DFT results

| Compound | Symmetry | Case | Functional | Remark | Result |
|---|---|---|---|---|---|
| TiO₂ | P4₂/mnm, #136 | (101) cleavage, rutile structure | r²SCAN | this method missed its lab check; may depend on the slab's thickness; leaves out plastic flow and lattice trapping | ideally brittle (Griffith) mode I toughness, minimised over crack front orientation 0.75 MPa m^0.5; highest mode-I Griffith critical stress intensity K_G among all crack-front directions 0.77 MPa m^0.5 |
| Rh₂Si | Pnma, #62 | (100) cleavage, Co₂Si-type, b < a < c | r²SCAN | this method missed its lab check; leaves out plastic flow and lattice trapping | ideally brittle (Griffith) mode I toughness, minimised over crack front orientation 0.88 MPa m^0.5; highest mode-I Griffith critical stress intensity K_G among all crack-front directions 1.02 MPa m^0.5 |
| LiTaO₃ | R3c, #161 | (101̄1) cleavage, LiNbO₃-type | r²SCAN | this method missed its lab check; may depend on the slab's thickness; the slab may have begun to change phase, so it may depend on the thickness; leaves out plastic flow and lattice trapping | critical mode-I stress intensity factor from the Griffith criterion 0.82 MPa m^0.5 |
| Ti2AlN | P63/mmc | cleavage on the (0001) plane, MAX-phase structure | r²SCAN | this method missed its lab check; r2SCAN probably overstates the clean faces' magnetism; leaves out plastic flow and lattice trapping | critical mode-I stress intensity factor from the Griffith criterion 1.20 MPa m^0.5 |